Within ωB97M-V/SMD//B3LYP-D4, TS2 for aqueous cleavage of the Si-Si bond of SiH2(OH)-SiH3 (silicon cluster model) by NH2O⁻ (3 further explicit waters, etchant at 1 mol/L, associative path; at this point: Si-Si breaks) is found to have a Si–Si(leaving group) Wiberg bond index of 0.23, a partial charge on the central Si from IAO population analysis of 1.27 e and an IAO charge on the leaving Si of -0.26 e.
Within ωB97M-V/SMD//B3LYP-D4, the transition state in the aqueous oxidation of the Si-Si bond of SiH(SiH3)(OH)-SiH3 (a cluster model of silicon) by ClO⁻ (3 further explicit waters, etchant at 1 mol/L, one-step oxidation; at this point: 2 Si-O bonds form, Si-Si breaks and O-Cl breaks) is found to have a Si–Si(leaving group) Wiberg bond index of 0.93, a partial charge on the central Si from IAO population analysis of 0.75 e, an IAO charge on the leaving Si of 0.31 e and a Wiberg bond order (WBO) of the forming silicon–oxygen bond of 0.18.
TS-1 of Si-Si bond breaking by the HF2⁻ anion in the silicon model cluster SiH2(SiH3)-SiH3 in aqueous solution (2 further explicit waters, etchant at 1 mol/L, associative path; at this point: Si-F forms) was studied in ωB97M-V/SMD//B3LYP-D4, where its Si–Si(leaving group) Wiberg bond index equals 1, its partial charge on the central Si from IAO population analysis equals 0.30 e, its IAO charge on the leaving Si equals 0.39 e and its Wiberg bond order (WBO) of the forming silicon–fluorine bond equals 0.13.
Within ωB97M-V/SMD//B3LYP-D4, the second intermediate in the aqueous cleavage of the Si-Si bond of SiH(OH)2-SiH3 (a cluster model of silicon) by water (helped by NH3) (3 further explicit waters, etchant at 1 mol/L, associative path; at this point: adduct) is found to have a Si–Si(leaving group) Wiberg bond index of 0.87, a partial charge on the central Si from IAO population analysis of 1.27 e and an IAO charge on the leaving Si of 0.24 e.